compound	space group	case	method	remark	result	experimental value
Fe5Pt5Pd2	-	thin (100)-oriented layer, ~12 Å thick, indexed on the ordered crystal's axes	PBEsol	-	work function 4.9 eV	-
BaCo2Ga9	P6/mmm	neutral Ga vacancy (10-fold site), 24-atom cell, from the pure elements	HSE06	doubtful: it includes the strain energy of another functional's geometry	formation energy 1.5 eV	-
BaVS3 (barium vanadium trisulfide)	-	thin (110)-oriented layer, approximately 11 Å thick, with Se on the outermost S sites	PBEsol	-	mean distance to the nearest neighbour 2.445 Å; height between the outermost atoms 9.967 Å; distance from a replaced site to the nearest atom of the rest of the film 2.345 Å	-
Mg4CuGa	I422	silver replacing magnesium, 1 in every 16 substituted	TM	doubtful: it includes the strain energy of another functional's geometry	substitution energy 0.1 eV	-
Na3HgF6	R3	neutral sodium vacancy (site 1 of 3), 30 atoms/cell	HSE06	doubtful: the average over energy may be far from the value at the Fermi level itself, and can even change the other way	density of states within about 0.4 eV of the Fermi level 0.547 states/eV per atom	-
BaAgVTe3	P21/m	(100) surface, 7.8 Å film	HISS	-	net magnetic moment 0.3 μB/atom	-
Nb2AlC MAX phase	-	palladium replacing niobium, 1 in every 16 substituted	r2SCAN+SOC	-	density of states within about 0.4 eV of the Fermi level 0.371 states/eV per atom	-
NbW3Mo	Fmm2	(010)-oriented surface, 9.0 Å thin film	HSE06	-	density of states within about 0.2 eV of the Fermi level 0.588 states/eV per atom	-
L10 NiFe	P4/mmm	aluminum replacing iron, 1 in every 16 substituted	r2SCAN	-	density of states within about 0.4 eV of the Fermi level 0.601 states/eV per atom; spin polarisation near the Fermi level -52.01 %; net spin moment of the cell 52.77 μB; largest spin moment on one atom 2.951 μB	-
Ti4RuFe3	P4/mmm	-	PBEsol	-	formation energy -0.5 eV/atom	-
PdAg5	Cmmm	(100)-oriented surface, 6.1 Å thin film	r2SCAN+SOC	doubtful: it includes the strain energy of another functional's geometry	surface energy 1.1 J/m2	-
Ti3Pt2NiSi3	P3m1	(11-20) surface, 8.1 Å film	PBEsol	-	electron affinity 3.7 eV	-
Zr2Nb2Pd	I4/mmm	(101) surface, 6.5 Å film	BEEF-vdW	-	density of states within about 0.2 eV of the Fermi level 1.326 states/eV per atom	-
ScAgGa	-	thin (100)-oriented layer, film thickness ca. 9 Å, Miller–Bravais indices {11-20} in the underlying hexagonal lattice	AM05	-	work function 4.0 eV	-
CsGeBrI2	P1	neutral iodine on the germanium site, 30 atoms/cell	PBEsol	-	mean outward shift of the defect site's first shell of neighbours 0.421 Å; largest shift of a host atom 0.449 Å	-
chalcopyrite AgInS2	I-42d	Ta substituting for Ag, 1 in 10	AM05	doubtful: the moment doesn't fit the electron count, so bands are partly filled on this k-mesh	computed widest gap near the Fermi level 0.384 eV; computed gap between filled and empty levels 0.000 eV	undoped AgInS2 (chalcopyrite, I-42d): band gap 1.9 eV (direct, at unspecified low temperature, electroreflectance)
BaZn2AlSn	I4mm	(100) surface, 6.9 Å film	PBEsol	-	work function 3.6 eV	-
Ir2Si	Pnma	(001)-oriented surface, 11.5 Å thin film	r2SCAN+SOC	-	work function 5.1 eV	-
U2Co2Sn	P4/mbm	(100)-oriented surface, 3.6 Å thin film	PET-OMat-S (machine-learned potential)	-	surface energy 1.6 J/m2	-
ZrTaW2C4	P21/m	-	PET-OMAD-S (machine-learned potential)	-	volume 11 Å³/atom	-
Mo3Ni	Pm-3n	neutral Mo vacancy, 32-atom cell	optB88-vdW	-	density of states within about 0.4 eV of the Fermi level 1.086 states/eV per atom	-
SnSSe	P63mc	nanosheet, 2 monolayers	LDA	doubtful	ionization energy 6.6 eV	-
Ag2InBS4	I-4	-	SevenNet-l3i5 (machine-learned potential)	-	bulk modulus 65 GPa	-
Mg3BN3 (magnesium boronitride)	P4/mmm	(110)-oriented surface, 6.5 Å thin film	LDA	-	electron affinity 3.6 eV	-